Calculated properties

With LAK on r2SCAN geometries, we obtain for an O atom (bonded to 1 In, 1 Ga and 1 Zn; 2.87 Å from the defect) at an O vacancy (charge +2; the missing O was bonded to 2 In, 1 Ga and 1 Zn; nearest metals Zn at 1.9 Å, Ga at 2.0 Å, In at 2.3 Å, In at 3.1 Å and In at 3.6 Å) in amorphous InGaZnO4 of low density (5.24 g/cm³) (remark: such values missed their lab check; a learned potential made the glass; includes a lasting rearrangement of the glass) a quadrupole coupling C_Q of ¹⁷O of 4.42 MHz.
Calculations on a self-supporting film (orientation (111), thickness 0.67 nm) of cubic Ta in Im-3m, No. 229 (7 monolayers, 300 K, transport along [10-1]) with RPBE on rescaled r2SCAN geometries (remark: not checked against measurements; functionals differ widely on its moments) yield a ballistic conductance per width of 5.89 G₀/nm, a ballistic conductance per cross-sectional area of 0.676 ×10¹⁵ S/m², a ratio to the bulk's ballistic conductance per area of 0.401 and a ratio to the bulk's conductivity (at the same constant relaxation time) of 0.178.
With HSE06 on r2SCAN geometries, we obtain for an O atom (bonded to 1 Ga and 2 Zn; 2.85 Å from the defect) at an O vacancy holding two H (charge +2; as one H on metal and a hydroxyl; the missing O was bonded to 2 Ga and 1 Zn; nearest metals Ga at 1.8 Å, Ga at 1.9 Å, Zn at 2.3 Å, Zn at 2.7 Å and Zn at 3.6 Å) in amorphous Ga-Zn-O with Ga:Zn = 1:2 (remark: such values missed their lab check; a learned potential made the glass) a quadrupole coupling C_Q of ¹⁷O of 5.83 MHz.
Calculations on W in place of one Ti atom 2.2 Å below the Ti(0001) surface with BEEF-vdW on rescaled rev-vdW-DF2 geometries (remark: the same calculation in rev-vdW-DF2 missed its lab check on pure metals; magnetic, but relaxed without spin) yield a substitution energy (W taken from solid W, Ti returned to solid Ti) of 0.63 eV.
With r²SCAN, we obtain for the F_O-V_N associate in orthorhombic Si2N2O in Cmc21, No. 36 (in the q = -2 charge state) (remark: such values missed their lab check) an initial-state N 1s binding-energy shift from the perfect crystal (one atom 4.0 Å from the defect's centre) of -1.03 eV, an initial-state O 1s binding-energy shift from the perfect crystal (one atom 4.3 Å from the defect's centre) of -1.06 eV, an initial-state N 1s binding-energy shift from the perfect crystal (one atom 4.5 Å from the defect's centre) of -1.84 eV and an initial-state O 1s binding-energy shift from the perfect crystal (one atom 4.5 Å from the defect's centre) of -1.10 eV.
With PBEsol + dilute-defect thermodynamics, we obtain for a Zr_i center in tetragonal Al3Zr in I4/mmm, No. 139 (D0_23 structure) (remark: not checked against measurements) an effective formation energy at low temperature (stoichiometric crystal) of 3.90 eV.
With ωB97M-V without VV10//ωB97X-D3(BJ), we obtain for gaseous RuOBr (name: bromooxoruthenium) (remark: a ground state's spin is unsure) a dipole moment of 2.82 D.
Calculations on a Nb_Si center in beta-Si3N4 (most stable geometry for each charge state) with DD-r2SCAN (remark: the supercell may bias an open shell's anisotropy; not checked against measurements) yield a slope of the formation energy with tensile biaxial strain in the (001) plane (charge 0) of -204 meV/%, a slope of the formation energy with tensile strain under uniaxial stress along [100] (charge 0, minimum over orientations) of -111 meV/% and a slope of the formation energy with tensile strain under uniaxial stress along [100] (charge 0, maximum over orientations) of -12 meV/%.
With r2SCAN+rVV10, we obtain for the reaction Si-N + H2O → Si-OH + H-N of one molecule with one Si-N bond in Si-rich a-SiN:H with 13 at.% H (Si52N56H16 model) (at one 1.73 Å bond picked as typical, with the attacked Si bonded to 1 H, 2 N and 1 Si, and the leaving N to 3 Si at angles of 108° and 127° to the bond, with the molecule beside it, before it reacts) (remark: the glass is a bond-switching model; other bonds change too) a distance from the attacked Si to the leaving N of 1.73 Å, a distance from the attacked Si to the molecule's O of 4.16 Å, a distance from the molecule's O to the transferred H of 0.97 Å and a distance from the leaving N to the transferred H of 4.72 Å.
Calculations on the band of the twist of CH2 bonded to two C (one mode per cell) at the reacting site after the step Si-H* + Si(nPr)(OMe)3 → Si-Si(nPr)(OMe)2* + MeOH on (2×1)-reconstructed Si(100) surface with each dimer atom capped by a single H (cell area 1.2 nm²) with rev-vdW-DF2 (remark: the product may have lower forms) yield a harmonic wavenumber of 1279 cm-1.
With detailed balance with unit sticking on optB88-vdW//rev-vdW-DF2, we obtain for Co(Me-amd)2 adsorbed on Co(0001) (Me-amd: N,N'-dimethylacetamidinate) (remark: the same calculation in rev-vdW-DF2 missed its lab check on binding energies) a log10 of the desorption rate constant in s⁻¹ (200 °C) of -10.9, a log10 of the desorption rate constant in s⁻¹ (300 °C) of -4.6 and a log10 of the desorption rate constant in s⁻¹ (400 °C) of -0.2.
Calculations on the sulfur–bismuth neutral-atom pair in isolation (head-on approach along the lowest potential curve found, at the stated c.m. energy) with scalar-relativistic r2SCAN (remark: not checked against measurements) yield a distance of closest approach (at 300 eV) of 0.864 Å, a distance of closest approach (at 1000 eV) of 0.619 Å and a distance of closest approach (at 3000 eV) of 0.4302 Å.
Calculations on the solution-phase reaction HCl + In(OH)2(OInF2(H2O))(H2O) → InF2Cl(H2O) + In(OH)3(H2O) (H2O solvent) (undissociated solutes at 1 mol L⁻¹ in pure water, no explicit solvent molecules) with r2SCAN-D4/SMD//B3LYP-D4 (remark: checked against only a few measurements) yield a Gibbs energy of reaction at 25 °C of -37.1 kJ/mol.
With r2SCAN on r2SCAN+rVV10 geometries, we obtain for a free-standing HfO2 slab (parent phase: cubic Fm-3m, orientation: (111), cation layers: 5) (2 H2O adsorbed on each surface per 44 Å² cell) (remark: not checked against measurements; the film left that phase as it relaxed, and what it became depends on the search; sensitive to the arrangement of H) a magnitude of the difference between its faces' vacuum levels of 0.00 eV.
Calculations on gaseous Sn(CH2Ph)Cl3⁻ (doublet, anion of: (benzyl)trichlorotin) with ωB97X-D3(BJ) yield a Sn-C distance (center to ligand) of 2.171 Å, a shortest Sn-Cl distance (center to ligand) of 2.403 Å, a longest Sn-Cl distance (center to ligand) of 2.523 Å, a smallest C-Sn-Cl angle of 95 degrees, a largest C-Sn-Cl angle of 98 degrees and a smallest Cl-Sn-Cl angle of 100 degrees.
Calculations on orthorhombic NiAs2 in Pbca, No. 61 (structure optimized with r2SCAN, axes chosen so that c > b > a) with HSE06 + Boltzmann transport with a constant relaxation time (remark: the same calculation in r2SCAN missed its lab check on Hall coefficients for a constant mean free path; a component's sign depends on the scattering that is assumed) yield an ordinary weak-field Hall coefficient at 295 K (negative if electron-like) (field along a) of -12.4 ×10⁻¹⁰ m³/C, an ordinary weak-field Hall coefficient at 295 K (negative if electron-like) (field along b) of 7.92 ×10⁻¹⁰ m³/C, an ordinary weak-field Hall coefficient at 295 K (negative if electron-like) (field along c) of 1.52 ×10⁻¹⁰ m³/C and an ordinary weak-field Hall coefficient at 295 K (negative if electron-like) (averaged over directions) of -0.993 ×10⁻¹⁰ m³/C.